EuMo6Se8 (R-3): theory against experiment

### Lattice constant a
| source | value | notes |
|---|---|---|
| PBEsol | 9.374 Å | calculated |
| measured | 9.51 Å | rhombohedral, hexagonal axes |

### Lattice constant c
| source | value | notes |
|---|---|---|
| PBEsol | 11.94 Å | calculated |
| measured | 12 Å | rhombohedral, hexagonal axes |